DFT results

Task: estimate the HSE06 on r²SCAN geometries result for an H atom (neighbours Zn at 1.59 Å (which has 3 O), Zn at 1.68 Å (3 O); nearest O at 2.51 and 2.57 Å) at an O vacancy holding one H (charge 0; as H on metal; the missing O was bonded to 2 In and 2 Zn; nearest metals Zn at 1.7 Å, Zn at 1.7 Å, In at 2.7 Å, Ga at 3.0 Å and In at 3.2 Å) in non-crystalline InGaZnO4 formed by cooling at 270 kelvin per picosecond (remark: not checked against measurements; a learned potential made the glass; the structure isn't a minimum in HSE06; it may ionize in a larger cell; this form is never the stable one in HSE06).
Answer: isotropic part of the ¹H hyperfine tensor 7.5 MHz, weakest principal hyperfine coupling to the hydrogen-1 nucleus 6.1 MHz, ¹H hyperfine coupling tensor principal component (intermediate in magnitude) 6.9 MHz and principal value of A(¹H) with the largest magnitude 9.5 MHz